First-principles data

Al2Ga2P2AsSb (Pmm2)
functional: r2SCAN
theoretical band-gap energy: 0.85 eV

Mg2CdS2Se (Cmc21)
functional: HSE06
theoretical band-gap energy: 3.41 eV

NbBiSr2O6 (C2/m)
functional: TASK
theoretical band-gap energy: 2.69 eV

ThSe2Cl2 (C2/m)
functional: DD-r2SCANH
theoretical band-gap energy: 2.65 eV